| crystal | case | theory | remark | ¹⁷O quadrupolar coupling constant C_Q [MHz] |
|---|---|---|---|---|
| amorphous indium gallium zinc oxide with an atomic ratio of In:Ga:Zn = 1:1:2 | O atom (bonded to 2 In, 1 Ga and 1 Zn; 3.65 Å from the defect) at interstitial H (charge -1; as a hydroxyl; nearest metals Ga at 2.5 Å, Zn at 2.8 Å, In at 2.9 Å, Ga at 3.0 Å and Zn at 3.3 Å) | HSE06 on r2SCAN geometries | such values missed their lab check; a learned potential made the glass; metals trap two of the electrons, and in HSE06 such forms are almost never as stable as charge +1; includes a lasting rearrangement of the glass | 1.53 |